* KSrYCl₆ [#163]: r2SCAN+rVV10 mean K Bader volume 21.9 Å3, mean Sr Bader volume 19.0 Å3, mean Y Bader volume 13.9 Å3, mean Cl Bader volume 37.2 Å3
* Hf₄RhAu [#123]: DFT (r2SCAN) (remark: metallic, and in good metals electrons carry most of the heat) electronic heat conductivity λe at 300 K by the Wiedemann–Franz–Lorenz law 30 W m⁻¹ K⁻¹, ratio of bulk modulus to shear modulus 2.36, longitudinal acoustic velocity 4.03 km/s, transverse acoustic velocity 2.10 km/s, average sound speed v_avg 2.35 km/s, Debye temperature θD 260 K, κph,min 0.63 W m⁻¹ K⁻¹
* CaGaTeO₆ [#163]: DFT (r2SCAN) N_3d(EF) of Ca in states/(eV·Ca atom) 0.051, N_4s(EF) of Ga in states/(eV·Ga atom) 0.00, N_4p(EF) of Ga in states/(eV·Ga atom) 0.009, N_5s(EF) of Te in states/(eV·Te atom) 0.001, N_5p(EF) of Te in states/(eV·Te atom) 0.007, N_2p(EF) of O in states/(eV·O atom) 0.97
* PtAl₈ [#139]: DFT (r2SCAN) Drude plasma energy ħΩ_p 7.81 eV, vF,rms 9.56 ×10⁵ m/s, ρλ 8.19 ×10⁻¹⁶ Ω m², smallest principal plasma frequency 7.17 eV, maximum Drude plasma frequency 8.95 eV, ρλ product along the best axis 6.32 ×10⁻¹⁶ Ω m²
* VFe₃ [#225]: DFT (r2SCAN) shortest Fe–Fe distance 2.50 angstrom, V–Fe nearest-neighbor distance 2.50 angstrom
* PdPtSb [#62]: DFT (r2SCAN) Sb 5p orbital occupancy per atom 3.2, DOS-weighted average of E − EF over occupied Sb 5p states -4.58 eV
* BaLaMnO4 [Pnma]: r2SCAN+U shifted to the HSE06 gap direct optical absorption onset E_onset at 1 μm⁻¹ 3.46 eV, calculated onset energy in excess of the band gap Eg 0.06 eV, direct optical absorption onset E_onset at 10 μm⁻¹ 4.37 eV, direct-transition absorption coefficient α(589 nm) 0.00 per μm, ideal solar cell efficiency for a 0.5 μm thick absorber with direct absorption only 0.8 %
* K2Pb2Ge2O7 [P-3]: DFT (r2SCAN) K 3p orbital occupancy per atom 6.0, DOS-weighted average of E − E_VBM over occupied K 3p states -11.43 eV, Pb 6s orbital occupancy per atom 1.6, DOS-weighted average of E − E_VBM over occupied Pb 6s states -5.29 eV, Pb 6p orbital occupancy per atom 1.2, DOS-weighted average of E − E_VBM over occupied Pb 6p states -2.16 eV